Simulation summary

DFT (r2SCAN) run on Mg3Cd2HgS6 (magnesium cadmium mercury sulfide) in P3m1, #156, Ga_Hg, 1 out of 4 (remark: doubtful: the moment doesn't fit the electron count, so bands are partly filled on this k-mesh) finished: net μ_spin per cell = 0.556 μB, max. atomic spin moment m_s = 0.039 μB
rVV10 run on beta-V2O5 in P21/m, Ge substituting for O (site 5 of 5), 1 in 20 (remark: doubtful: the moment doesn't fit the electron count, so bands are partly filled on this k-mesh) finished: net μ_spin per cell = 3.897 μB, max. atomic spin moment m_s = 0.714 μB
r2SCAN+D3(BJ)-ATM run on Ba2Ca2PBiO in I4mm, #107, neutral V_Ba (14-fold site), 35-atom host supercell (remark: doubtful: the moment doesn't fit the electron count, so bands are partly filled on this k-mesh) finished: net μ_spin per cell = 1 μB, max. atomic spin moment m_s = 0.284 μB
r2SCAN+D4 run on elpasolite Cs2NaBiCl6, S_Cl, 1 out of 18 finished: net μ_spin per cell = 1 μB, max. atomic spin moment m_s = 0.739 μB
DFT-PBEsol run on KNCO in R3m, #160, Ge_N, 1 out of 16 finished: net μ_spin per cell = 1 μB, max. atomic spin moment m_s = 0.088 μB
DFT-PBEsol run on Sr2LaTaO6 in P21/c, neutral Sr vacancy, 40-atom cell finished: net μ_spin per cell = 0.000 μB
mBEEF run on HfWO5 (hafnium tungsten oxide) in Cc, #9, Ta_W, 1 out of 4 finished: net μ_spin per cell = 1 μB, max. atomic spin moment m_s = 0.610 μB
r2SCAN+D3(BJ) run on W3MoS4Se2Te2 in P3m1, neutral Mo vacancy, 48-atom cell (remark: doubtful: the moment doesn't fit the electron count, so bands are partly filled on this k-mesh) finished: net μ_spin per cell = 2.895 μB, max. atomic spin moment m_s = 0.258 μB
DFT (LDA) run on Mo2SeTe3 in P2/m, #10, P_Se, 1 out of 4 (remark: doubtful) finished: net μ_spin per cell = 0.000 μB, max. atomic spin moment m_s = 0.000 μB
r2SCAN+rVV10 run on BaSiO3 in P2_12_12_1, #19, vanadium substitutional on silicon, 1 out of 8 finished: net μ_spin per cell = 1 μB, max. atomic spin moment m_s = 0.769 μB
DFT-PBEsol run on intermetallic WPt14Pd in P4/mmm, #123, Ni_Pt (site 1 of 5), 1 out of 28 (remark: doubtful) finished: net μ_spin per cell = 1.109 μB
DFT (r2SCAN) run on Zn3In2Ge3N8 in Pm, #6, neutral V_N (site 2 of 8), 32-atom host supercell (remark: doubtful) finished: net μ_spin per cell = 0.406 μB, max. atomic spin moment m_s = 0.032 μB